## Ru (#194), free-standing 0.68 nm thick (11-20) film, 5 atomic layers thick, top surface covered by an ordered fluorine overlayer at 5 atoms nm⁻²
RPBE on rescaled r²SCAN geometries results
remark: not checked against measurements
energy of adsorption per fluorine atom from 1/2 F₂, negative when bound, neglecting zero-point vibrations: -3.23 eV